First-principles data

an extra Ru atom in amorphous ZrO2, charge 0, mean over cells by r2SCAN (remark: a learned potential made the glass; an electronic state is unsure) => Bader net charge q_B of Ru at the top of the migration barrier 0.39 e, M_tot at the migration TS 0.7 μB, Ru nearest-neighbor distance at the top of the migration barrier 2.01 Å, network deformation energy of the glass in the activated state of the diffusion hop 3.45 eV
diamond cubic Si in Fd-3m, interstitial Si, charge +1, spin 1/2, about C3v symmetry, nucleus: Si with 4 Si at 2.35 to 2.39 Å, 5.19 Å from the atom with the most spin by PBEsol on HSE06 geometries (remark: this charge is never the stable one) => Voronoi spin population of the atom 0.013 electrons
gas-phase dissociative ionization e⁻ + Cu(OH)(Me-amd) → Cu(Me-amd)⁺ + OH + 2 e⁻, Me-amd: N,N'-dimethylacetamidinato by PBE0-D3(BJ)//ωB97X-D3(BJ) (remark: not checked against measurements) => 0 K thermochemical threshold energy 9.98 eV
reaction Mo(N(CH3)2)4* → Mo(N(CH3)2)3* + N(CH3)2* on Mo(110) precovered with 11.4 O per nm², supercell area of 1.75 nm² by harmonic transition-state theory on r2SCAN+rVV10//rev-vdW-DF2 (remark: the same calculation in rev-vdW-DF2 missed its lab check on clean surfaces' barriers; includes a transfer of charge that depends on the cell, and is probably overstated; an adsorbed state may be short-lived; it may split as it lands; the layer has a lower arrangement that the search missed; the saddle has no imaginary mode on a rigid slab; the layer rearranges into a higher form than its reference, and a lower one may exist; getting through the layer probably has a higher barrier; may be too fast, as any rise to the separated fragments isn't counted) => log10(k_f/s⁻¹) at 200 °C 5.7, log10(k_f/s⁻¹) at 300 °C 6.0, log10(k_f/s⁻¹) at 400 °C 6.2
a single Pt adatom on monolayer WSe2 by PBEsol (remark: the same calculation in r2SCAN+rVV10 missed its lab check on metal adatoms) => adatom adsorption energy, E_ads = E(slab+atom) − E(slab) − E(atom) -3.176 eV
bare monoclinic HfO2(-111), surface Hf atom (bonded to 6 O, and to Cl of the adsorbate; 1.3 Å below the adsorbate-free surface's top heavy atom) beside intact adsorbed AlMe2Cl, coverage 0.76 per nm² by HSE06 ΔSCF on r2SCAN+rVV10 geometries (remark: its lab check passed, but had no case like this; its calibration, in a metal, may not carry over; less sure for a transition metal in a compound) => Hf 4f7/2 binding energy (referenced to the vacuum level of the adsorbate-free surface, calibrated to one measured line) 21.69 eV
wurtzite AlN in P63mc, Ru atom occupying an Al lattice site, charge +1, atom: N with 3 Al at 1.91 to 1.92 Å and 1 Ru at 1.95 Å, 1.9 Å from the defect by HSE06 ΔSCF on r2SCAN geometries (remark: such values missed their lab check) => N 1s core-level shift relative to the perfect crystal 1.04 eV
wurtzite-type GaN with gadolinium substituted on 16.7% of the cation sites, (0001)-oriented film at -2% biaxial strain, single Ga40Gd8N48 special quasirandom structure, monodomain by PBEsol (remark: not checked against measurements) => elastic tensor component C11 288 GPa, elastic tensor component C12 144 GPa, elastic tensor component C13 116 GPa, elastic tensor component C33 304 GPa, elastic tensor component C44 62 GPa
N at the Mo(001)/TiN(001) coincidence interface, interfacial solute density of one atom per 0.79 nm², 8:9 surface cells in coincidence at 45°, TiN side strained by -0.7% and -0.7% by r2SCAN (remark: not checked against measurements; an idealized interface, with no sites tried inside the TiN) => E_FS^seg, bulk Mo interstitial site to Mo fracture surface (negative if bound) -2.96 eV
otherwise hydrogen-covered 4H-SiC(0001), reaction C2H2(g) → C2H2* (addition to dangling bonds; one C atom bonds to the bare site) at a bare Si atom, co-adsorbed H on an adjacent Si, slab supercell with 0.98 nm² surface area per side by transition-state theory on rev-vdW-DF2//r2SCAN+rVV10 (remark: r2SCAN+rVV10 missed its lab check on barriers) => log10 r (r in s⁻¹ per free site), from the gas phase at 1 Torr and 1100 °C 4.4, log10 r (r in s⁻¹ per free site), from the gas phase at 1 Torr and 1350 °C 4.4, log10 r (r in s⁻¹ per free site), from the gas phase at 1 Torr and 1600 °C 4.5
the Pt adatom on Al-terminated fluorite PtAl2(111), ideal cut, lowest-energy termination by PBEsol (remark: the same calculation in r2SCAN missed its lab check on pure metals' adatoms; a lower form of the defect may exist) => E_m 1.79 eV, diffusion activation energy including the defect formation energy, for the stoichiometric crystal at 300 °C 3.04 eV
InP in F-43m, Ga substituting for In at the (111) coherent twin boundary, rotational twin, charge state 0 by r2SCAN (VASP) => V_rel (far from the fault) -13.4 Å3
O at an interstitial site in amorphous In-Ga-Zn oxide (In:Ga:Zn = 1:4:1 at. ratio) by r2SCAN (remark: a learned potential made the glass; not checked against measurements, and a related check on crystals missed) => standard deviation of the (0/-2) charge transition level over sites 0.25 eV, intersite standard deviation of the height of the (0/-2) level above the top of the valence band 0.35 eV
amorphous Al2O3 with 7.2 F per nm², surface Al atom (bonded to F and 3 O, and to N of the adsorbate; 1.5 Å below the adsorbate-free surface's top heavy atom) beside intact adsorbed SiH3(NiPr2), coverage 0.90 per nm² by PBEsol ΔSCF on r2SCAN+rVV10 geometries (remark: its lab check passed, but had no case like this; one small patch, and a learned potential made the glass; the surface is metastable, as it has a lower form; its calibration, in a metal, may not carry over; a bond of the surface opens) => Al 2p3/2 binding energy (referenced to the vacuum level of the adsorbate-free surface, calibrated to one measured line) 81.58 eV
gaseous Zr(NEtMe)4, name: tetrakis(ethylmethylamido)zirconium (TEMAZ) by ωB97M-V//ωB97X-D3(BJ) (remark: not checked against measurements) => vertical ionization energy 7.36 eV, adiabatic ionisation potential (AIP) 6.69 eV
clean Ru(0001), reaction [C6H5N]H* + Ru(EtCp)(dmpd) → [C6H5N]Ru(EtCp)* + Hdmpd (Ru(EtCp)(dmpd) = (2,4-dimethylpentadienyl)(ethylcyclopentadienyl)ruthenium) at a full inhibitor layer of aniline (bound by aniline → C6H6N* + ½ H2; 1.9 per nm²), surface cell area 1.57 nm² by r2SCAN+rVV10 => net Bader charge of the reacting N atom at the TS -1.11 e, net Bader charge of the reacting H atom at the TS 0.24 e, net Bader charge of the reacting Ru atom at the TS 0.86 e, net Bader charge of the reacting C atom at the TS -0.23 e